First-principles data

[scalar-relativistic ωB97M-V] an isolated pair of neutral N and Br atoms, lowest electronic state found, relative to the separate atoms (remark: not checked against measurements): interaction energy at a separation of 0.9 Å = 67.15 eV, interaction energy at a separation of 1 Å = 38.25 eV, interaction energy at a separation of 1.1 Å = 20.79 eV, interaction energy at a separation of 1.2 Å = 10.43 eV, interaction energy at a separation of 1.3 Å = 4.390 eV, interaction energy at a separation of 1.4 Å = 0.951 eV